Q: What does r2SCAN+rVV10 give for the reaction Si-N + CH3OH → Si-OCH3 + H-N of one molecule with one Si-N bond in hydrogenated amorphous silicon nitride (SiN:H) with 20% H (modelled as Si44N62H26) (at one 1.76 Å bond picked as typical, with the attacked Si bonded to 4 N, and the leaving N to 1 H and 2 Si at angles of 103° and 121° to the bond) (remark: not checked against measurements; the glass is a bond-switching model; other bonds change too)?
A: The energy of the pre-reaction complex relative to the gas-phase molecule and the bare glass is 0.81 eV.